Computed values

compound & space group & case & method & density of states within about 0.2 eV of the Fermi level [states/eV per atom] & spin polarisation near the Fermi level [%] & largest spin moment on one atom [μB] \\
\hline
Sc$_2$FeCo$_3$ & R-3m, no. 166 & (0001) in-plane biaxial strain of -0.8% & LDA & 0.991 & -19.67 & 1.375 \\
Cu$_2$CrCl$_6$ & R3, no. 146 & lattice fixed to that of Cu$_2$MoCl$_6$ & rev-vdW-DF2 & 0.873 & 90.63 & 2.579 \\